Relaxed structures from a DFT study of these cases:
- C on O's site with added H near the interface of amorphous Al2O3 on amorphous InGaZn4O7
- C on O's site near the interface of amorphous Al2O3 on amorphous InGaZn4O7

They can include metastable forms and reference structures, such as a clean host or a free molecule. Learned potentials proposed many of the starting structures, and made any amorphous part.

A periodic cell (Al52CGa11In11O154Zn44), relaxed in r2SCAN:
273
Lattice="11 0 0 0 11 0 0 0 25.5228" pbc="T T T"
Al 3.578 1.312 0.043
Zn 3.538 4.361 0.042
Zn 0.508 1.289 0.216
O 5.489 3.873 0.16
O 8.549 7.734 0.188
Al 10.639 4.549 0.334
Zn 2.253 6.916 0.321
Zn 5.044 8.618 0.356
Ga 6.612 0.451 0.473
Zn 10.494 7.866 0.458
O 6.986 9.689 0.583
In 7.488 5.772 0.657
O 3.156 8.805 0.77
Zn 8.589 2.207 1.433
O 2.938 5.568 1.428
O 5.923 7.189 1.391
O 3.911 1.803 1.705
O 10.39 1.46 1.861
O 6.808 1.312 2.077
O 7.725 3.855 2.056
O 10.805 4.42 2.127
O 0.806 7.573 2.136
In 7.704 8.389 2.142
In 5.647 3.127 2.249
Zn 4.418 6.479 2.367
O 8.435 6.459 2.508
Zn 1.31 5.661 2.565
Zn 2.341 8.856 2.603
Zn 10.699 10.818 2.878
Ga 3.02 0.893 3.075
O 9.499 9.257 3.113
O 1.645 10.614 3.058
Zn 0.312 2.715 3.161
O 4.796 4.796 3.26
In 8.948 4.723 3.554
O 3.748 7.865 3.608
O 6.92 9.574 3.639
Zn 10.564 7.673 3.666
Zn 6.261 0.585 3.784
O 2.127 2.384 3.787
O 4.381 10.889 3.801
O 5.344 2.455 4.394
O 1.925 5.42 4.431
Zn 5.221 8.94 4.392
Ga 8.567 10.081 4.626
O 10.206 3.307 4.717
In 3.396 3.773 4.692
Zn 5.726 5.62 4.715
O 10.283 0.098 4.86
O 9.897 6.208 4.876
O 0.92 8.349 4.982
Zn 2.588 7.235 5.063
O 7.624 0.598 5.221
O 7.546 4.842 5.24
Zn 1.059 10.319 5.309
O 6.357 7.271 5.351
Zn 4.404 0.545 5.662
In 0.353 4.814 5.742
Zn 9.462 1.596 5.896
Ga 8.08 6.581 5.871
O 2.541 0.309 6.103
O 4.665 4.622 6.081
In 6.45 3.144 6.177
O 5.097 9.682 6.233
O 8.297 9.238 6.275
O 1.848 3.583 6.649
O 3.283 7.664 6.807
In 10.918 8.02 6.852
Zn 6.747 10.706 6.89
O 5.451 1.425 7.044
Zn 1.587 1.633 7.029
Zn 5.334 7.925 7.015
C 8.778 8.084 6.971
O 8.232 2.439 7.159
Zn 3.038 9.637 7.35
O 0.604 6.084 7.486
O 1.008 9.63 7.498
O 10.769 1.505 7.592
Zn 4.722 5.067 7.96
O 6.273 3.986 8.236
Zn 2.435 6.788 8.264
Zn 9.726 2.871 8.514
Ga 2.018 3.833 8.51
O 5.646 6.755 8.495
Zn 4.298 1.185 8.576
O 6.912 10.111 8.69
Zn 0.115 10.885 8.684
Zn 7.03 2.235 8.758
O 2.632 2.133 8.885
O 3.902 10.326 8.934
In 8.326 8.651 9.045
O 3.17 5.118 9.122
Zn 7.215 5.53 9.055
Zn 10.455 5.642 9.121
O 8.873 4.565 9.237
O 0.491 3.946 9.508
O 9.61 10.179 9.781
O 2.461 7.723 9.889
O 5.693 1.482 9.97
O 8.625 2.098 10.075
Zn 5.738 10.375 10.223
O 1.228 0.029 10.297
O 7.583 7.133 10.341
O 10.544 7.161 10.262
Zn 5.556 7.392 10.343
In 2.889 9.659 10.668
Ga 8.612 0.41 10.843
In 2.215 1.752 10.986
Ga 8.491 3.696 11.108
Ga 1.165 7.3 11.097
Zn 3.522 5.176 11.208
O 6.673 4.011 11.285
O 4.814 8.902 11.261
Ga 5.464 2.578 11.393
Zn 10.846 10.044 11.443
Zn 0.503 4.404 11.474
O 7.198 10.537 11.516
O 3.755 3.265 11.559
Zn 9.028 7.026 11.67
O 3.562 0.361 11.803
O 9.666 4.972 11.789
O 5.001 6.209 11.893
O 1.768 5.8 12.078
O 1.258 8.858 12.056
O 9.829 0.479 12.225
O 0.798 2.669 12.222
O 9.448 8.674 12.653
Zn 6.506 5.367 12.757
O 8.477 2.7 12.877
Zn 4.771 7.886 12.976
O 5.667 1.708 13.129
Zn 7.817 9.625 13.069
Ga 10.21 2.032 13.168
Al 4.18 0.561 13.411
O 8.041 6.279 13.576
Zn 0.056 8.604 13.694
Zn 9.696 5.332 13.758
O 3.049 7.553 13.884
Zn 4.328 3.291 14.024
Al 2.047 6.093 14.045
Ga 7.141 2.477 14.117
O 6.366 8.336 14.112
Zn 1.619 2.673 14.171
O 2.743 4.441 14.242
O 0.255 6.689 14.226
O 3.238 1.664 14.307
O 6.207 4.128 14.315
O 4.26 10.002 14.32
O 10.519 3.769 14.377
O 0.196 1.302 14.489
O 7.223 10.653 14.632
O 1.264 9.656 14.836
Al 2.887 8.95 14.937
Al 7.596 7.324 14.961
Al 5.806 9.767 15.259
Al 0.377 0.01 15.575
O 7.811 1.914 15.761
O 9.068 7.828 15.835
Al 8.144 0.206 15.987
Al 5.905 4.794 16.044
O 4.358 5.708 16.011
O 1.844 6.03 15.999
O 9.722 10.429 15.963
O 4.606 3.259 16.135
Al 10.754 3.777 16.099
Al 2.983 4.434 16.144
Al 0.197 6.721 16.055
O 6.848 6.382 16.227
O 1.495 3.265 16.256
O 5.322 0.165 16.555
O 10.112 5.426 16.586
O 3.199 8.438 16.587
O 6.367 8.905 16.709
O 7.392 4.163 16.975
Al 9.736 8.97 16.97
O 0.909 0.526 17.09
Al 4.832 1.791 17.087
O 0.341 8.207 17.063
O 9.852 2.865 17.238
Al 3.5 6.497 17.398
Al 1.611 2.004 17.529
Al 7.955 2.547 17.529
Al 8.536 5.392 17.52
O 7.732 0.027 17.726
Al 6.413 7.467 17.8
Al 1.932 8.665 17.821
O 3.282 1.543 17.93
O 3.072 4.723 17.93
Al 6.071 10.254 17.98
O 6.157 2.337 18.197
O 5.012 6.564 18.436
O 7.77 6.607 18.573
O 2.409 7.2 18.619
O 9.463 9.423 18.669
O 2.218 10.033 18.85
O 1.086 2.938 18.927
O 8.777 1.906 19.096
Al 10.189 3.077 19.094
O 9.157 4.576 19.076
O 5.971 8.827 19.084
Al 8.927 0.141 19.239
O 5.075 0.14 19.327
Al 3.316 0.356 19.252
Al 2.496 4.18 19.481
Al 5.722 3.085 19.715
O 6.434 4.681 20.047
O 3.92 3.086 20.101
O 1.114 5.287 20.062
Al 8.168 5.61 20.142
Al 5.172 5.921 20.073
Al 9.982 8.49 20.063
O 0.71 8.403 20.15
O 10.656 0.244 20.262
Al 1.998 6.954 20.326
Al 1.165 10.137 20.419
O 9.333 6.971 20.469
O 3.55 5.561 20.632
Al 5.016 8.632 20.564
O 7.739 10.8 20.554
O 2.424 0.421 20.794
Al 6.087 0.334 20.864
O 10.509 3.026 20.938
O 3.286 8.319 20.977
O 5.888 2.06 21.149
O 5.83 7.146 21.19
Al 0.547 4.358 21.421
O 9.491 9.168 21.645
Al 10.718 1.424 21.664
O 5.27 9.973 21.654
Al 4.234 2.61 21.841
O 2.157 3.748 22.048
O 8.343 5.527 22.017
O 1.804 6.617 22.137
Al 9.002 7.276 22.188
Al 8.382 10.469 22.225
O 0.924 10.052 22.368
O 9.211 1.115 22.52
Al 3.255 5.315 22.505
Al 2.321 0.304 22.585
Al 2.944 8.051 22.744
O 3.936 1.13 22.773
O 4.681 4.062 22.81
O 1.038 1.601 22.933
O 6.81 0.307 22.989
O 10.759 4.793 22.969
O 7.611 7.907 23.019
Al 5.945 7.204 23.081
O 4.179 6.81 23.164
Al 8.921 4.564 23.337
O 10.406 7.471 23.279
O 7.521 3.357 23.394
Al 10.586 9.287 23.379
Al 5.038 10.542 23.378
Al 7.874 1.641 23.545
O 3.227 9.823 23.486
Al 0.783 6.334 23.657
Al 1.611 3.236 23.776
O 8.937 9.93 23.894
Al 6.007 4.193 23.988
O 2.251 5.071 24.095
O 5.727 8.853 24.083
O 6.5 5.855 24.199
O 1.899 7.845 24.215
Al 7.689 8.858 24.567
O 2.99 2.709 24.763
Al 2.078 9.543 25.005
O 5.006 0.376 25.076
O 0.358 3.122 25.114
O 9.034 4.72 25.117
O 0.259 9.506 25.1
O 7.996 1.431 25.266
O 0.321 6.117 25.438
O 2.132 0.291 25.496

A periodic cell (Al52CGa11In11O154Zn44, charge +1, net moment 1 μB), relaxed in r2SCAN:
273
Lattice="11 0 0 0 11 0 0 0 25.5228" pbc="T T T"
Al 3.625 1.353 0.037
Zn 3.575 4.395 0.035
Zn 0.56 1.333 0.152
O 5.521 3.894 0.157
O 8.565 7.759 0.154
Al 10.683 4.583 0.34
Zn 2.256 6.955 0.344
Zn 10.516 7.91 0.43
Zn 5.091 8.635 0.359
Ga 6.648 0.499 0.497
In 7.559 5.826 0.649
O 7.003 9.73 0.565
O 3.211 8.837 0.765
Zn 8.633 2.296 1.384
O 2.99 5.602 1.426
O 5.996 7.209 1.42
O 3.972 1.866 1.698
O 10.443 1.559 1.798
O 7.774 3.962 2.024
O 6.885 1.364 2.103
O 10.859 4.463 2.138
O 0.884 7.597 2.092
In 7.747 8.46 2.105
In 5.722 3.189 2.25
Zn 4.457 6.517 2.367
O 8.623 6.585 2.536
Zn 1.367 5.696 2.578
Zn 2.387 8.877 2.587
Zn 10.736 10.878 2.701
O 9.569 9.356 2.89
Ga 3.084 0.944 3.041
O 1.702 10.666 3.012
Zn 0.35 2.745 3.157
O 4.835 4.842 3.291
Zn 10.511 7.702 3.527
In 8.988 4.792 3.565
O 3.807 7.917 3.609
O 6.991 9.653 3.627
Zn 6.345 0.649 3.846
O 2.176 2.399 3.822
O 4.429 10.986 3.84
O 5.528 2.51 4.395
O 1.997 5.448 4.441
Zn 5.29 8.984 4.393
Ga 8.694 10.06 4.546
O 10.334 0.172 4.721
O 10.217 3.324 4.709
In 3.455 3.817 4.667
Zn 5.732 5.716 4.755
O 10.02 6.262 4.903
O 0.949 8.395 4.87
Zn 1.11 10.35 5.042
Zn 2.617 7.3 5.058
O 7.552 4.967 5.155
O 7.746 0.496 5.365
O 6.318 7.378 5.422
Zn 4.366 0.529 5.721
In 0.393 4.833 5.713
O 8.944 8.622 5.66
Ga 8.104 6.845 5.758
Zn 9.477 1.61 5.85
O 4.706 4.618 6.115
O 2.487 0.193 6.151
In 6.527 3.28 6.171
O 5.182 9.775 6.197
O 1.822 3.548 6.628
In 10.754 7.981 6.593
O 3.32 7.737 6.802
Zn 1.554 1.615 6.943
Zn 6.727 10.816 6.908
O 5.468 1.514 7.069
Zn 5.341 8.092 7.129
O 8.289 2.544 7.217
O 0.717 6.181 7.389
Zn 2.847 9.601 7.397
O 10.754 1.372 7.521
C 8.75 6.776 7.613
O 0.87 9.356 7.622
Zn 4.68 5.106 7.979
O 8.924 5.589 8.233
O 6.314 4.093 8.335
Zn 2.436 6.87 8.251
Zn 9.823 2.759 8.495
Ga 1.953 3.815 8.474
O 5.517 6.803 8.542
O 6.857 9.791 8.515
Zn 4.239 1.19 8.558
Zn 0.113 10.783 8.625
Zn 6.97 2.311 8.747
O 2.549 2.117 8.874
O 3.884 10.31 8.902
Zn 10.674 5.821 9.046
In 8.419 8.527 8.984
O 3.076 5.097 9.113
Zn 7.109 5.617 9.168
O 0.276 3.943 9.328
O 9.544 10.171 9.706
O 5.683 1.433 9.929
O 8.62 2.209 10.046
O 2.507 7.68 9.958
Zn 5.771 10.302 10.107
O 1.211 10.973 10.245
O 7.516 7.105 10.408
O 10.553 7.073 10.444
Zn 5.465 7.401 10.373
In 2.895 9.651 10.673
Ga 8.626 0.433 10.766
In 2.147 1.708 10.973
Zn 3.49 5.121 11.206
Ga 1.211 7.289 11.181
O 4.826 8.943 11.294
Ga 5.359 2.456 11.405
Ga 8.335 3.455 11.423
O 6.576 3.903 11.358
Zn 0.384 4.396 11.39
Zn 10.816 9.999 11.393
O 7.187 10.603 11.431
O 3.686 3.204 11.492
O 9.506 4.827 11.646
Zn 8.949 7.057 11.724
O 3.509 0.359 11.82
O 4.95 6.186 11.908
O 9.886 0.542 12.08
O 1.72 5.713 12.065
O 1.252 8.879 12.077
O 0.761 2.695 12.176
O 9.41 8.753 12.627
Zn 6.435 5.343 12.788
O 8.422 2.513 13.018
Zn 4.758 7.88 12.996
Zn 7.744 9.679 13.019
O 5.598 1.651 13.157
Ga 10.235 1.992 13.177
Al 4.11 0.518 13.44
O 8.04 6.267 13.527
Zn 9.695 5.308 13.69
Zn 0.012 8.63 13.69
O 3.012 7.518 13.85
Al 2.004 6.052 14.02
Zn 4.318 3.247 14.102
O 0.194 6.683 14.137
O 6.397 8.363 14.079
Ga 7.037 2.375 14.217
Zn 1.619 2.676 14.155
O 2.746 4.413 14.219
O 10.49 3.733 14.336
O 6.205 4.093 14.331
O 4.24 9.957 14.333
O 0.242 1.242 14.443
O 3.204 1.63 14.355
O 7.204 10.708 14.614
Al 7.614 7.327 14.935
Al 2.865 8.891 14.943
O 1.25 9.617 14.857
Al 5.807 9.78 15.261
Al 0.38 10.989 15.586
O 7.789 1.898 15.825
O 9.124 7.806 15.787
O 1.748 5.99 15.909
O 9.711 10.414 15.949
Al 8.132 0.189 16.014
O 4.326 5.71 15.991
Al 0.118 6.741 15.987
Al 10.743 3.78 16.075
Al 2.932 4.466 16.133
Al 5.891 4.802 16.058
O 1.478 3.257 16.232
O 4.617 3.258 16.156
O 6.818 6.401 16.175
O 10.08 5.415 16.532
O 5.329 0.161 16.558
O 3.197 8.381 16.585
O 6.43 8.919 16.687
O 7.382 4.181 16.99
Al 9.742 8.959 16.97
O 0.882 0.541 17.094
Al 4.842 1.791 17.114
O 0.34 8.183 17.058
O 9.846 2.886 17.232
Al 3.55 6.504 17.423
Al 1.614 2.007 17.523
Al 8.567 5.363 17.537
Al 7.954 2.561 17.556
O 7.74 0.017 17.748
Al 6.441 7.466 17.777
Al 1.928 8.639 17.832
O 3.283 1.542 17.927
O 3.047 4.747 17.908
Al 6.086 10.256 17.989
O 6.168 2.343 18.213
O 5.066 6.523 18.414
O 7.813 6.62 18.534
O 2.448 7.195 18.631
O 9.482 9.429 18.66
O 2.233 10.033 18.825
O 1.099 2.955 18.912
O 8.795 1.914 19.099
Al 10.211 3.08 19.098
O 9.182 4.583 19.086
O 5.95 8.812 19.053
Al 8.948 0.148 19.246
Al 3.332 0.348 19.243
O 5.093 0.145 19.325
Al 2.509 4.196 19.472
Al 5.744 3.108 19.726
O 3.943 3.12 20.088
O 6.472 4.7 20.052
O 1.138 5.3 20.066
Al 8.193 5.628 20.148
Al 5.204 5.934 20.08
O 0.735 8.411 20.125
Al 10.007 8.504 20.057
O 10.676 0.256 20.252
Al 2.028 6.964 20.335
Al 1.186 10.146 20.41
O 9.341 6.994 20.461
O 7.752 10.804 20.549
O 3.577 5.588 20.627
Al 5.031 8.652 20.565
O 2.443 0.431 20.779
Al 6.107 0.357 20.874
O 10.541 3.034 20.936
O 3.303 8.345 20.976
O 5.9 2.081 21.152
O 5.857 7.169 21.179
Al 0.577 4.366 21.421
O 9.527 9.19 21.636
Al 10.745 1.432 21.664
O 5.29 9.991 21.654
Al 4.241 2.643 21.84
O 2.198 3.759 22.041
O 8.376 5.55 22.021
O 1.833 6.641 22.138
Al 9.03 7.299 22.186
Al 8.406 10.483 22.219
O 0.954 10.069 22.35
O 9.232 1.131 22.508
Al 3.29 5.344 22.506
Al 2.35 0.322 22.574
Al 2.971 8.078 22.747
O 3.956 1.155 22.765
O 4.715 4.094 22.806
O 1.065 1.616 22.939
O 6.833 0.327 22.977
O 10.793 4.816 22.961
O 7.632 7.948 22.992
Al 5.974 7.228 23.075
O 4.21 6.838 23.156
Al 8.96 4.582 23.336
O 10.435 7.497 23.275
O 7.554 3.384 23.389
Al 10.618 9.315 23.369
Al 5.067 10.569 23.381
Al 7.896 1.664 23.533
O 3.256 9.852 23.485
Al 0.815 6.359 23.655
Al 1.648 3.271 23.771
O 8.967 9.954 23.887
Al 6.043 4.223 23.988
O 2.282 5.097 24.087
O 5.755 8.874 24.081
O 6.535 5.888 24.2
O 1.931 7.873 24.22
Al 7.704 8.894 24.544
O 3.023 2.741 24.758
Al 2.122 9.574 25.006
O 5.051 0.418 25.076
O 0.397 3.168 25.098
O 9.077 4.738 25.118
O 0.297 9.551 25.088
O 8.022 1.466 25.257
O 0.344 6.152 25.43
O 2.184 0.321 25.514

A periodic cell (Al52CGa11In11O154Zn44, charge +1, net moment 1 μB), relaxed in r2SCAN:
273
Lattice="11 0 0 0 11 0 0 0 25.5228" pbc="T T T"
O 2.168 0.303 0.015
Al 3.606 1.339 0.048
Zn 3.561 4.377 0.026
Zn 0.531 1.296 0.19
O 5.498 3.872 0.151
O 8.562 7.762 0.189
Al 10.68 4.562 0.334
Zn 2.291 6.927 0.327
Zn 10.521 7.879 0.427
Zn 5.088 8.639 0.391
Ga 6.642 0.496 0.479
In 7.569 5.823 0.643
O 7.005 9.729 0.611
O 3.198 8.814 0.785
Zn 8.621 2.297 1.392
O 3.011 5.588 1.439
O 6.019 7.198 1.442
O 3.95 1.86 1.703
O 10.413 1.516 1.839
O 7.748 3.975 2.012
O 6.85 1.398 2.073
O 10.85 4.441 2.13
O 0.844 7.581 2.098
In 5.671 3.201 2.24
In 7.738 8.431 2.159
Zn 4.477 6.503 2.388
Zn 1.364 5.679 2.552
O 8.72 6.584 2.55
Zn 2.328 8.869 2.603
Zn 10.74 10.867 2.826
Ga 3.048 0.95 3.057
Zn 0.366 2.733 3.148
O 9.514 9.345 3.069
O 1.685 10.66 3.058
O 4.905 4.867 3.336
In 9.002 4.753 3.546
Zn 10.466 7.631 3.531
O 3.804 7.911 3.599
O 6.94 9.591 3.688
Zn 6.302 0.652 3.759
O 2.178 2.434 3.799
O 4.424 10.949 3.775
Zn 5.144 9.114 4.345
O 5.321 2.463 4.436
O 1.984 5.436 4.417
Ga 8.61 10.196 4.561
O 10.255 3.32 4.704
In 3.474 3.821 4.712
O 10.322 0.157 4.818
Zn 5.865 5.67 4.803
O 0.948 8.378 4.81
O 9.945 6.222 5.003
Zn 2.613 7.254 5.024
O 7.657 0.704 5.2
O 7.614 4.714 5.171
Zn 1.115 10.356 5.228
Zn 4.458 0.701 5.628
In 0.415 4.812 5.727
O 6.664 7.138 5.673
Zn 9.506 1.659 5.873
O 2.616 0.335 6.066
O 4.746 4.628 6.144
Ga 8.321 6.335 6.137
In 6.525 3.177 6.21
O 5.17 9.738 6.217
O 8.379 9.383 6.255
O 1.873 3.583 6.638
O 3.363 7.719 6.733
In 0.002 8.016 6.659
Zn 6.755 10.806 6.879
Zn 1.623 1.635 6.98
Zn 5.392 7.933 6.967
C 8.882 8.367 6.954
O 5.468 1.509 7.102
O 8.293 2.435 7.257
Zn 3.123 9.677 7.285
O 0.805 6.186 7.373
O 1.077 9.614 7.39
O 10.817 1.428 7.531
O 8.835 5.561 7.762
Zn 4.73 5.013 8.045
Zn 2.571 6.838 8.223
O 6.364 4.041 8.353
Zn 9.807 2.774 8.5
Ga 1.917 3.867 8.492
O 5.538 6.789 8.515
Zn 4.232 1.238 8.59
Zn 0.181 10.811 8.612
O 6.997 10.314 8.704
Zn 6.983 2.223 8.792
Zn 10.405 5.852 8.809
O 2.542 2.177 8.911
Zn 7.252 5.687 8.901
O 3.92 10.355 8.923
In 8.294 8.728 9.031
O 3.106 5.096 9.139
O 0.217 4.031 9.277
O 9.647 10.199 9.737
O 2.46 7.729 9.871
O 5.626 1.494 9.995
O 8.63 2.219 10.081
Zn 5.727 10.4 10.202
O 10.515 7.04 10.285
O 7.571 7.149 10.271
O 1.244 10.997 10.253
Zn 5.507 7.371 10.352
In 2.899 9.649 10.653
Ga 8.627 0.425 10.752
In 2.161 1.726 11.007
Ga 1.154 7.277 11.055
Zn 3.471 5.141 11.241
Zn 0.339 4.427 11.307
O 4.83 8.92 11.262
Ga 8.311 3.477 11.43
O 6.559 3.922 11.416
Zn 10.848 10.043 11.404
Ga 5.342 2.507 11.463
O 7.211 10.596 11.479
O 3.661 3.232 11.577
O 9.468 4.871 11.631
Zn 8.965 7.042 11.647
O 3.512 0.346 11.837
O 4.955 6.204 11.898
O 1.68 5.742 12.019
O 1.228 8.834 12.017
O 9.856 0.525 12.118
O 0.718 2.728 12.136
O 9.406 8.703 12.605
Zn 6.422 5.36 12.812
O 8.421 2.55 13.037
Zn 4.75 7.896 12.982
Zn 7.787 9.674 13.049
O 5.588 1.658 13.197
Ga 10.223 2.001 13.165
Al 4.095 0.529 13.462
O 8.025 6.274 13.53
Zn 0.022 8.613 13.648
Zn 9.68 5.318 13.677
O 3.003 7.527 13.843
Al 1.978 6.074 14.001
Zn 1.591 2.719 14.138
Zn 4.296 3.259 14.11
O 0.179 6.684 14.138
O 6.375 8.354 14.093
Ga 7.032 2.398 14.23
O 2.728 4.441 14.211
O 3.167 1.649 14.345
O 10.496 3.758 14.335
O 4.229 9.966 14.344
O 0.237 1.264 14.436
O 6.188 4.106 14.351
O 7.209 10.685 14.634
O 1.238 9.619 14.825
Al 7.604 7.325 14.939
Al 2.855 8.895 14.939
Al 5.798 9.771 15.263
Al 0.378 10.997 15.563
O 7.773 1.897 15.837
O 9.107 7.819 15.797
O 1.736 6.008 15.909
Al 8.126 0.192 16.024
O 4.321 5.722 16
Al 0.102 6.75 15.986
O 9.712 10.431 15.959
Al 10.731 3.794 16.075
Al 2.911 4.49 16.128
Al 5.878 4.805 16.07
O 1.467 3.275 16.233
O 4.599 3.264 16.164
O 6.831 6.395 16.198
O 10.064 5.426 16.539
O 5.318 0.166 16.562
O 3.183 8.39 16.586
O 6.388 8.91 16.702
O 7.364 4.177 17.004
Al 9.737 8.971 16.972
O 0.902 0.537 17.069
Al 4.833 1.796 17.117
O 0.332 8.193 17.056
O 9.838 2.889 17.229
Al 3.541 6.514 17.43
Al 1.61 2.011 17.507
Al 8.542 5.375 17.532
Al 7.946 2.565 17.562
O 7.727 0 17.756
Al 6.432 7.468 17.793
Al 1.916 8.644 17.828
O 3.275 1.547 17.934
O 3.034 4.758 17.908
Al 6.067 10.25 17.99
O 6.159 2.336 18.225
O 5.054 6.528 18.43
O 7.798 6.619 18.557
O 2.438 7.204 18.637
O 9.476 9.423 18.67
O 2.211 10.032 18.833
O 1.091 2.949 18.907
O 8.792 1.904 19.095
Al 10.203 3.08 19.091
O 9.169 4.579 19.084
O 5.952 8.814 19.074
Al 8.932 0.138 19.25
Al 3.311 0.348 19.243
O 5.072 0.134 19.331
Al 2.497 4.189 19.463
Al 5.731 3.104 19.735
O 3.93 3.12 20.092
O 6.462 4.694 20.065
O 1.135 5.292 20.072
Al 5.198 5.932 20.092
O 0.724 8.401 20.145
Al 9.996 8.496 20.067
Al 8.187 5.621 20.152
O 10.665 0.242 20.263
Al 2.022 6.96 20.34
Al 1.176 10.136 20.418
O 9.337 6.985 20.475
O 3.571 5.589 20.639
Al 5.025 8.647 20.578
O 7.74 10.804 20.563
O 2.432 0.423 20.787
Al 6.088 0.349 20.867
O 10.533 3.027 20.934
O 3.296 8.342 20.987
O 5.881 2.071 21.159
O 5.85 7.165 21.199
Al 0.575 4.352 21.423
Al 10.733 1.425 21.662
O 9.511 9.179 21.651
O 5.288 9.985 21.669
Al 4.218 2.637 21.845
O 8.366 5.542 22.03
O 2.193 3.744 22.051
O 1.825 6.632 22.146
Al 9.018 7.292 22.198
Al 8.393 10.477 22.231
O 0.948 10.052 22.363
O 9.223 1.124 22.515
Al 3.283 5.337 22.511
Al 2.339 0.309 22.58
O 3.943 1.146 22.773
O 4.705 4.086 22.811
Al 2.961 8.073 22.755
O 1.051 1.603 22.938
O 6.826 0.319 23.006
O 10.792 4.796 22.968
O 7.627 7.932 23.025
Al 5.965 7.223 23.094
O 4.2 6.834 23.173
Al 8.957 4.568 23.333
O 10.424 7.483 23.292
O 7.547 3.376 23.396
Al 10.608 9.304 23.379
Al 5.057 10.566 23.39
Al 7.892 1.658 23.54
O 3.248 9.843 23.501
Al 0.809 6.347 23.659
Al 1.629 3.245 23.774
O 8.958 9.947 23.902
Al 6.032 4.213 23.99
O 2.276 5.085 24.095
O 5.754 8.871 24.112
O 6.52 5.877 24.218
O 1.921 7.862 24.23
Al 7.698 8.89 24.571
O 3.004 2.721 24.76
Al 2.112 9.56 25.021
O 5.035 0.405 25.087
O 0.381 3.133 25.11
O 9.076 4.733 25.114
O 0.287 9.536 25.099
O 8.03 1.46 25.263
O 0.353 6.127 25.437
